Ir on Al's site in α-Al2O3 (R-3c) (charge -2, spin 1, about C3 symmetry, nucleus: O with 4 Al at 1.84 to 2.00 Å, 4.87 Å from the atom with the most spin, mean of 3 alike) was studied in r2SCAN on HSE06 geometries (remark: this charge is never the stable one), where its eQV_zz/h at the ¹⁷O nucleus equals 2.99 MHz and its Voronoi atomic spin population ρ equals 0.004 electrons. Within r2SCAN on HSE06 geometries, gallium replacing zirconium neighboring nitrogen replacing oxygen in monoclinic zirconium dioxide (charge -1, spin 1/2, on the O site with 3 Zr at a mean 2.09 Å, about C1 symmetry, nucleus: O with 1 Ga at 1.93 Å and 2 Zr at 2.01 to 2.13 Å, 2.82 Å from the atom with the most spin) (remark: this charge is never the stable one) is found to have an eQV_zz/h at the ¹⁷O nucleus of -1.81 MHz and a Voronoi atomic spin population ρ of 0.012 electrons. Within hybrid DFT (HSE06), carbon replacing oxygen neighboring calcium replacing hafnium in monoclinic hafnia (P2₁/c, No. 14) (charge 0, spin 1, on the O site with 3 Hf at a mean 2.08 Å, about C1 symmetry, nucleus: O with 3 Hf at 2.02 to 2.10 Å, 2.67 Å from the atom with the most spin) (remark: the sign means little, as η is near 1) is found to have an eQV_zz/h at the ¹⁷O nucleus of -0.83 MHz and an asymmetry parameter of the electric-field-gradient (EFG) tensor of 0.97. Within r2SCAN on HSE06 geometries, lanthanum replacing zirconium neighboring hydrogen in an interstitial position in HZO (Pc, No. 7) (polar orthorhombic phase, Hf and Zr in alternate (001) planes, charge +1, spin 1/2, about C1 symmetry, nucleus: O with 1 O at 2.07 Å, 1 Hf at 2.08 Å, 1 Zr at 2.12 Å and 1 La at 2.31 Å, with the most spin) (remark: a lower, rearranged state exists) is found to have an eQV_zz/h at the ¹⁷O nucleus of -7.97 MHz and a Voronoi atomic spin population ρ of 0.487 electrons.